Formula & Space group & System & experiment & Method & Remark & Result \\
\hline
AlB2-type hafnium diboride & P6/mmm & - & resistivity = 11 μΩ cm & DFT (PBEsol) & doubtful: two programs disagree under PBEsol & resistivity from phonons at 300 K (along c) 5.505 μΩ cm \\
Sc4Au3Al & R-3m & under 3 GPa pressure & - & hybrid DFT (HSE06) & without LO-TO splitting & highest zone-center phonon 298 cm⁻¹ \\